| Crystal | Symmetry | Case | Method | Remark | Result | experiment |
|---|---|---|---|---|---|---|
| Ba2Sn | Pnma | (010) surface, 11.1 Å film | HSE | - | calculated minimum direct band gap 0.480 eV | - |
| Ta$_{2}$WReS$_{8}$ | Pmm2, orthorhombic | - | PBE+D3(BJ) | - | density of states within about 0.4 eV of the Fermi energy 0.217 states/eV per atom | - |
| Sc$_{2}$GaN$_{3}$ | Immm, orthorhombic | - | GGA-PBEsol | - | bulk modulus K 213 GPa | - |
| ScMo2Ga4 | I4/mmm | - | MACE-MPA-0 (machine-learned potential) | - | shear modulus (VRH average) 59.13 GPa; Hill-averaged Young's modulus 155.7 GPa; elastic modulus C$_{11}$ 197.5 GPa; elastic modulus C$_{12}$ 121.3 GPa; elastic modulus C$_{13}$ 87.90 GPa; elastic modulus C$_{33}$ 287.5 GPa | - |
| NaLaOSe | R3m | (11-20) surface, 8.0 Å film | r²SCAN | doubtful: it includes the strain energy of another functional's geometry | surface energy 0.46 J/m^2 | - |
| AuInTe$_{2}$ | R3m, rhombohedral | (11$\bar{2}$0) face, 4.5 Å film | GGA-PBEsol | - | surface energy 0.16 J/m^2 | - |
| InGa$_{2}$AlSb$_{4}$ | Cm, monoclinic | - | r²SCAN | - | volume per atom 30.5 A^3/atom | - |
| AgTa$_{2}$Sb$_{3}$ | P$\bar{4}$m2, tetragonal | - | rVV10 | - | density of states within about 0.4 eV of the Fermi energy 0.485 states/eV per atom | - |
| YCu2Er | Fm-3m | Au substituting for Cu, 1 in 16 | r²SCAN | doubtful | net magnetic moment of the simulation cell (spin only) 22.65 μB | - |
| Ge$_{5}$Si | I$\bar{4}$m2, tetragonal | B replacing Si, 1 in 5 | GGA-PBE | - | lattice parameter a 4.006 Å; unit cell dimension c 16.90 Å; mean dopant–neighbour distance over the 4 closest atoms 2.154 Å; change in cell volume per atom -2.909 % | - |
| SnSi3Ge4 | Cm | C substituting for Ge (site 3 of 4), 12.5% C | GGA-PBE | - | calculated energy of the lowest unoccupied state relative to the highest occupied state 0.000 eV | - |
| low cristobalite (SiO$_{2}$) | - | B replacing Si, 25% B | GGA-PBEsol | - | calculated widest DOS gap near the Fermi level E$_{F}$ 5.513 eV; calculated energy of the lowest unoccupied state relative to the highest occupied state 0.000 eV | undoped SiO2 (α-quartz, P3121): band gap = 8.9 eV |
| GeSiP2 | Cm | (010) surface, 3.5 Å film | GGA-PBEsol | - | conduction band minimum below the vacuum level 4.52 eV | - |
| rock-salt MgO | - | (001) face, 8.5 Å film | GGA-PBE | - | mean nearest-neighbour distance 2.118 Å; film thickness t from the outermost nuclear positions 6.435 Å; shortest interatomic contact 2.108 Å | - |
| wurtzite MgTe | P6$_{3}$mc, hexagonal | under -0.75% of biaxial strain in the (0001) plane | LDA | - | calculated widest DOS gap near the Fermi level E$_{F}$ 2.064 eV; calculated energy of the lowest unoccupied state relative to the highest occupied state 2.064 eV | unstrained MgTe (β, wurtzite, P63mc): band gap = 3.49 eV (direct) |
| AlBN$_{2}$ | P3m1, trigonal | (11$\bar{2}$0) face, 10.0 Å film | GGA-PBE | - | conduction band minimum below the vacuum level 2.46 eV | - |